## AlB3As4 (R3m), at 10 GPa
HSE06 results
remark: doubtful
calculated smallest direct gap: 1.854 eV

## CaSiP2O8 (C2/m)
MACE-MPA-0 (machine-learned potential) results
shear modulus (Hill average): 64.96 GPa
Young's modulus (Hill average): 155.4 GPa
Poisson's ratio (Hill average): 0.196
longitudinal speed of sound in a polycrystal: 7.424 km/s
transverse speed of sound in a polycrystal: 4.565 km/s
elastic Debye temperature: 665.3 K

## In2Sn (P6_3/mmc)
r²SCAN results
volume: 26.9 Å³/atom

## Ag2ScF5 (Immm), at 1.5 GPa
HSE06 results
calculated smallest direct gap: 3.563 eV

## In4BSb5 (Imm2), +1% biaxial strain in the (001) plane, other dimensions held
r²SCAN results
mean distance to the nearest neighbour: 2.637 Å
shortest distance from In to its first shell of neighbours: 2.808 Å
longest distance from In to its first shell of neighbours: 2.867 Å

## InGaSb2 (P-4m2), 2 + 2 superlattice
r²SCAN results
volume: 31.9 Å³/atom

## Mg4NbPN6 (Cm), on the lattice of Mg4AsPN6
HSE06 results
calculated band gap: 3.60 eV

## Sc2YAl2N5 (R3m), -1.5% isotropic strain within the (0001) plane
GGA-PBEsol results
remark: without LO-TO splitting
top optical phonon: 710 cm-1

## InGaNSb (Pm), keeping the InGaNAs lattice
GGA-PBEsol results
mean distance to the nearest neighbour: 2.116 Å
mean distance from the Sb site to its 4 nearest neighbours: 2.662 Å

## ScWN3 (P21/m)
r²SCAN results
energy of formation: -1.15 eV/atom

## Y2Sc6C (Fm-3m)
r²SCAN results
energy of formation: -0.08 eV/atom

## Ba2CoGa (R3m), -0.5% uniaxial strain along [11-20]
r²SCAN results
mean transverse strain: 0.209 %

## In2Ga4PAs5 (Pmm2), -1.2% uniaxial strain along [001]
HSE06 results
calculated smallest direct gap: 1.073 eV
energy relative to the unstrained cell: 0.844 meV/atom
uniaxial stress, positive in tension: -0.912 GPa

## HfTiVInC (Pmmm)
HSE06 results
density of states within about 0.4 eV of the Fermi level: 0.396 states/eV per atom

## Sc2In3GaN6 (C2/m)
HSE06 results
calculated smallest direct gap: 2.955 eV

## Cd3ZnS4 (I-42m)
HSE06 results
lowest optical phonon at the zone centre (negative if imaginary): 63.08 cm⁻¹

## Sr2HgO2Cl2 (C2/m)
GGA-PBEsol results
calculated smallest direct gap: 3.825 eV

## Zr3C2 (P-3m1), +1.5% isotropic strain within the (11-20) plane
GGA-PBEsol results
lowest optical phonon at the zone centre (negative if imaginary): 119.4 cm⁻¹

## Cd2Hg2SeTe3 (Pmm2)
LDA results
energy of formation: -0.27 eV/atom

## DyMn2Si2 (I4/mmm)
HSE06 results
net moment: 2.58 μB/atom
experiment: saturation moment per atom 1.31 μB (ThCr2Si2 type, powder, 4.2 K, at 20 kOe, Faraday method)

## Cd2HgS2Se (Imm2)
GGA-PBEsol results
energy of formation: -0.48 eV/atom

## HfFeNiSi2 (I-4m2), uniaxially strained by -0.8% along [001]
GGA-PBEsol results
lowest optical phonon at the zone centre (negative if imaginary): 137.7 cm⁻¹

## FrKI2 (R-3m), -1.5% isotropic strain within the (0001) plane
GGA-PBEsol results
remark: without LO-TO splitting
top optical phonon: 107 cm-1

## InGe2NbO8 (I-4m2)
GGA-PBEsol results
shear modulus (Hill average): 77.38 GPa
Young's modulus (Hill average): 206.2 GPa
elastic constant C11: 342.1 GPa
elastic constant C12: 89.89 GPa
elastic constant C13: 143.5 GPa

## Co6ZnGaSi4 (P6/mmm)
PET-OMat-S (machine-learned potential) results
lowest optical phonon at the zone centre (negative if imaginary): 32.30 cm⁻¹

## CaMgVI6 (P312), -1% biaxial strain in the (0001) plane
MACE-MPA-0+D3(BJ) (machine-learned potential) results
volume: 35.4 Å³/atom

## HfCu2 (P6/mmm), +2.25% biaxial strain in the (0001) plane
SG4 results
density of states within about 0.2 eV of the Fermi level: 0.554 states/eV per atom
mean Fermi velocity: 4.482 10⁵ m/s
mean in-plane stress, positive in tension: 5.212 GPa

## Mo3SSe4Te (Cm)
GFN1-xTB (tight binding) results
remark: doubtful: it relaxed to a cell whose proportions differ from the given one's by over 8%
bulk modulus: 56 GPa

## Sr4SnPbO8 (C2/m)
r²SCAN results
remark: without LO-TO splitting
top optical phonon: 704 cm-1

## SrCdIn (C2/m)
HISS results
volume: 29.5 Å³/atom

## NaSrGaF6 (P312)
GGA-PBEsol results
bulk modulus: 57 GPa

## KCuS (Cmcm)
GGA-PBEsol results
remark: without LO-TO splitting
top optical phonon: 427 cm-1